formula, space group, system, expt., theory, remark, result
TiAgZn2, "Fm-3m, no. 225", -, -, r2SCAN+SOC, -, formation energy -0.08 eV/atom
CdHg2ZnS4, "Cm, no. 8", -, -, Stillinger-Weber (force field), without LO-TO splitting, highest zone-center phonon 423 cm-1
BaCO3, "Imm2, no. 44", -, "BaCO3 (witherite, Pnma): formation enthalpy = -1216.3 kJ/mol (298 K)", DFT-r2SCAN, -, formation energy -2.42 eV/atom
CaZn4, "I4/mmm, no. 139", using the CaAl4 cell parameters, -, DFT-PBEsol, -, "resistivity times mean free path, ρλ (along c) 11.43 10⁻¹⁶ Ω m²"